1. (101)-oriented SiO2 in the alpha-cristobalite phase with 4.9 surface Cl atoms per nm², etch step (*O)SiCl3 + HF(g) → *OH + SiCl3F(g) (HF breaking the last Si-O back bond; once the site has reacted with 2 HCl), in-plane cell area of 1.63 nm²: r2SCAN+rVV10 zero-point contribution to the activation barrier measured from the adsorbed reactant -0.09 eV, ZPE correction to the transition-state energy relative to the separated reactants 0.00 eV, ZPE correction to E_ads (before reaction) 0.09 eV, ΔZPE of reaction (isolated reactants to isolated products) 0.08 eV